Simulation summary

Ru3Ge in #221 by PBEsol -> elastic constant C12 269.1 GPa, elastic constant C44 45.38 GPa, largest spin moment on one atom 0.173 μB, Poisson's ratio (Hill average) 0.461, longitudinal speed of sound in a polycrystal 5.139 km/s, transverse speed of sound in a polycrystal 1.379 km/s
CoAg in #129 by PBEsol -> elastic constant C12 92.35 GPa, elastic constant C13 133.8 GPa, elastic constant C33 182.4 GPa, elastic constant C44 70.92 GPa, largest spin moment on one atom 1.668 μB, magnetocrystalline anisotropy per volume (positive for an easy axis) -1.268 MJ/m³
MnGa2 in I4/mmm by PBEsol -> elastic constant C12 166.3 GPa, elastic constant C13 109.6 GPa, elastic constant C33 194.4 GPa, elastic constant C44 115.9 GPa, largest spin moment on one atom 1.017 μB, Poisson's ratio (Hill average) 0.357
cubic TiF3 by SOGGA -> elastic constant C12 26.03 GPa, elastic constant C44 20.15 GPa, largest spin moment on one atom 0.914 μB, Poisson's ratio (Hill average) 0.316, longitudinal speed of sound in a polycrystal 7.724 km/s, transverse speed of sound in a polycrystal 4.008 km/s
Fe2CoNi in P4/mmm by PBEsol -> elastic constant C12 133.0 GPa, elastic constant C13 182.9 GPa, elastic constant C33 256.2 GPa, elastic constant C44 139.4 GPa, largest spin moment on one atom 2.511 μB, Poisson's ratio (Hill average) 0.323
MgMnIrPt in #216 by PBEsol (remark: not the ground state) -> elastic constant C12 158.8 GPa, elastic constant C44 122.8 GPa, largest spin moment on one atom 3.466 μB, Poisson's ratio (Hill average) 0.317, longitudinal speed of sound in a polycrystal 4.588 km/s, transverse speed of sound in a polycrystal 2.376 km/s
Co2InGe in Fm-3m by r2SCAN -> elastic constant C12 111.5 GPa, elastic constant C44 0.85 GPa, largest spin moment on one atom 0.936 μB
Sc2MnGa in #123 by r2SCAN -> elastic constant C12 51.30 GPa, elastic constant C13 62.40 GPa, elastic constant C33 102.9 GPa, elastic constant C44 69.58 GPa, largest spin moment on one atom 3.784 μB, Poisson's ratio (Hill average) 0.254
Eu in P63/mmc by r2SCAN -> elastic constant C12 13.33 GPa, elastic constant C13 6.43 GPa, elastic constant C33 34.19 GPa, elastic constant C44 9.77 GPa, largest spin moment on one atom 6.777 μB, Poisson's ratio (Hill average) 0.239 [expt.: Eu (Im-3m): ordered moment 5.9 μB (for Eu, average atomic moment, neutron diffraction), Poisson's ratio 0.152 (298 K)]
Co2NiIn in #123 by PBEsol -> elastic constant C12 183.5 GPa, elastic constant C13 143.0 GPa, elastic constant C33 223.7 GPa, elastic constant C44 102.9 GPa, largest spin moment on one atom 1.438 μB, Poisson's ratio (Hill average) 0.347
1T-VSe2, under 0.5 GPa pressure by r2SCAN+D3(BJ) -> elastic constant C12 67.33 GPa, elastic constant C13 24.26 GPa, elastic constant C33 43.19 GPa, largest spin moment on one atom 1.293 μB, Poisson's ratio (Hill average) 0.387
VMnFeMg in #216 by PBEsol (remark: doubtful) -> elastic constant C12 106.4 GPa, elastic constant C44 72.56 GPa, largest spin moment on one atom 1.899 μB, Poisson's ratio (Hill average) 0.302, longitudinal speed of sound in a polycrystal 6.139 km/s, transverse speed of sound in a polycrystal 3.272 km/s